{"formula": "Y3LuO6", "sg": "R3", "case": "+1.2% biaxial strain in the (0001) plane", "xc": "DFT-PBE", "relative change in the (0001) interplanar spacing [%]": -1.144}
{"formula": "hexagonal TaWTe4", "sg": "P-6m2", "case": "biaxial ε_∥ = -1.5%, (0001) plane", "xc": "rev-vdW-DF2", "relative change in the (0001) interplanar spacing [%]": 0.814}
{"formula": "NbMoSe2Te2", "sg": "P-6m2", "case": "-1% biaxial strain in the (0001) plane", "xc": "rev-vdW-DF2", "relative change in the (0001) interplanar spacing [%]": 0.810}
{"formula": "rhombohedral InAg", "sg": "R-3m", "case": "biaxial ε_∥ = +1%, (0001) plane", "xc": "DFT-PBEsol", "relative change in the (0001) interplanar spacing [%]": -0.767}
{"formula": "α-quartz SiO2", "sg": "P3221", "case": "+1% biaxial strain in the (0001) plane", "xc": "DFT-PBE", "relative change in the (0001) interplanar spacing [%]": -0.225}
{"formula": "rhombohedral SnSb2Te4", "sg": "R-3m", "case": "biaxial ε_∥ = -0.8%, (0001) plane", "xc": "rev-vdW-DF2", "relative change in the (0001) interplanar spacing [%]": 0.972}
{"formula": "trigonal MoSnS2Se2", "sg": "P3m1", "case": "biaxial ε_∥ = +0.8%, (0001) plane", "xc": "PBE+D3(BJ)", "relative change in the (0001) interplanar spacing [%]": -0.728}
{"formula": "trigonal MoW3S4Te4", "sg": "P3m1", "case": "biaxial ε_∥ = -2%, (0001) plane", "xc": "rev-vdW-DF2", "relative change in the (0001) interplanar spacing [%]": 0.932}